Simulation summary

When neutral Ba on the Pd site in BaPdP in P6̄m2, No. 187 (24-atom supercell) is calculated with r²SCAN+SOC (remark: doubtful), the density of states within about 0.4 eV of the Fermi energy is 0.335 states/eV per atom.
We ran TM on a neutral Ir vacancy (10-fold site) in TiIrGe in P6̄2c, No. 190 (36-atom supercell) and found that its density of states within about 0.4 eV of the Fermi energy is 0.446 states/eV per atom.
We ran GGA-PBEsol on a neutral Ni vacancy (4-fold site) in Ni₂HfGe₂ in P4/nmm, No. 129 (40-atom supercell) and found that its density of states within about 0.4 eV of the Fermi energy is 0.435 states/eV per atom.
When Ag substituting for Mg in Ba2MgAl7 in P-4m2 (1 in 4) is calculated with SG4, the density of states within about 0.4 eV of the Fermi energy is 0.315 states/eV per atom.
When Ba₃Cu₄P₄ in P3̄m1, No. 164 is calculated with GGA-PBEsol, the density of states within about 0.4 eV of the Fermi energy is 0.441 states/eV per atom.
We ran HSE on a P-for-S substitution in Ba₂S in P4/nmm, No. 129 (substituted fraction x = 1/8) and found that its density of states within about 0.4 eV of the Fermi energy is 0.582 states/eV per atom.
When a neutral Ag vacancy (next to 4 Ag, 6 Au and 2 Cu) in Au₅Ag₆Cu in Immm, No. 71 (36-atom supercell) is calculated with GGA-PBEsol, the density of states within about 0.4 eV of the Fermi energy is 0.267 states/eV per atom.
We ran TM on ordered Ba₀.₅Sr₁.₅LaO₃ in C2, No. 5 and found that its density of states within about 0.4 eV of the Fermi energy is 0.269 states/eV per atom.
When an I-for-Te substitution in Y₄As₃Te in P6₃/mmc, No. 194 (substituted fraction x = 1/6) is calculated with DFT-LDA, the density of states within about 0.4 eV of the Fermi energy is 0.296 states/eV per atom.
When a substitutional Ti atom in V in Im3̄m, No. 229 (6.25% Ti doping) is calculated with HSE, the density of states within about 0.4 eV of the Fermi energy is 1.297 states/eV per atom.
We ran HSE on neutral Sr on the Ba site in ordered Ba₀.₅Sr₀.₁₂₅Ca₀.₃₇₅ in P4/mmm, No. 123 (32-atom supercell) and found that its density of states within about 0.4 eV of the Fermi energy is 1.362 states/eV per atom.
When a neutral Hf vacancy in HfIn₂ in P4/mmm, No. 123 (24-atom supercell) is calculated with HSE, the density of states within about 0.4 eV of the Fermi energy is 0.583 states/eV per atom.
When O substituting for C (site 2 of 8) in Hf3Ta4NbC8 in Cm (1 in 24) is calculated with HSE, the density of states within about 0.4 eV of the Fermi energy is 0.220 states/eV per atom.
We ran SOGGA11 on a neutral Mo vacancy (next to 2 Mo, 2 Nb and 4 Ti) in Ti₂NbMo₅ in I4/mmm, No. 139 (32-atom supercell) and found that its density of states within about 0.4 eV of the Fermi energy is 1.029 states/eV per atom.
We ran SOGGA on a neutral Ba-on-Sr antisite in BaSrZn2 in R3m (28-atom cell) and found that its density of states within about 0.4 eV of the Fermi energy is 0.992 states/eV per atom.
When a neutral Pd vacancy in YPd₄P₂ in P4₂/mnm, No. 136 (28-atom supercell) is calculated with r²SCAN+rVV10, the density of states within about 0.4 eV of the Fermi energy is 0.563 states/eV per atom.
We ran r²SCAN+rVV10 on a Fe-for-Mo substitution (next to 7 Mo, 6 Nb and 1 V) in NbVMo₃ in C2/c, No. 15 (substituted fraction x = 1/18) and found that its density of states within about 0.4 eV of the Fermi energy is 0.600 states/eV per atom.
When Fe2GaB2 in Cmmm is calculated with r²SCAN, the density of states within about 0.4 eV of the Fermi energy is 0.260 states/eV per atom, the spin polarisation of the electronic states near the Fermi level is -5.15 % and the maximum site-projected spin moment is 1.614 μB.
We ran HSE12s on neutral La on the Al site in La₂Cu₃Al in P6₃/mmc, No. 194 (36-atom supercell) and found that its density of states within about 0.4 eV of the Fermi energy is 0.510 states/eV per atom.
When a Pb-for-In substitution (site 2 of 3) in Cu₄In₃Sn in Pmm2, No. 25 (substituted fraction x = 1/12) is calculated with HSE, the density of states within about 0.4 eV of the Fermi energy is 0.275 states/eV per atom.
We ran r²SCAN on neutral Pt on the Y site in Y₂Pt₉Ag in P4/mmm, No. 123 (24-atom supercell) and found that its density of states within about 0.4 eV of the Fermi energy is 0.879 states/eV per atom.
When a neutral Hf vacancy (3-fold site) in Hf₄SiC₂ in P2₁/m, No. 11 (28-atom supercell) is calculated with GGA-PBEsol, the density of states within about 0.4 eV of the Fermi energy is 0.449 states/eV per atom.
When HfTi₅C₃N₃ in P4mm, No. 99 is calculated with WC, the density of states within about 0.4 eV of the Fermi energy is 0.325 states/eV per atom.
When ordered CuTe₀.₁₂₅Se₀.₃₇₅S₀.₅ in P1, No. 1 is calculated with HSE, the density of states within about 0.4 eV of the Fermi energy is 0.079 states/eV per atom.